Simulation summary

HISS run on FeRuTi6, (100)-cut slab, about 11 Å thick ({110} on the underlying tetragonal axes) finished: WF = 4.2 eV
r2SCAN run on TaTi3W4(100) [No. 35], 7.9 Å film finished: WF = 3.8 eV
PBEsol run on Zn2ZrGe2 [Cmcm], (001) surface, 5.7 Å film finished: WF = 4.5 eV
r2SCAN run on Ge4Hf2Ti3(010) [No. 14], 13.7 Å film finished: WF = 3.4 eV
MGGAC run on CsCo2P2 [I4/mmm], (100) surface, 3.6 Å film finished: WF = 4.1 eV
PBEsol run on Zr6PdSe2, (10-10) film, about 13 Å thick (on the ordered crystal's own axes) finished: WF = 3.6 eV
BEEF-vdW run on VSn2Se6 [C2/m], sheet, 2 layers finished: WF = 5.9 eV
r2SCAN run on Co3Fe2(0001) [No. 166], 12.1 Å film finished: WF = 4.1 eV
PBEsol run on PtPd2Au [C2/m], (11-20) surface, 4.2 Å film finished: WF = 5.1 eV
r2SCAN run on Ag5Cu2(110) [No. 139], 10.0 Å film finished: WF = 4.2 eV
LDA run on Al5Si(10-10) [No. 189], 16.9 Å film finished: WF = 4.2 eV
r2SCAN run on NiRhY4(001) [No. 15], 7.6 Å film finished: WF = 3.3 eV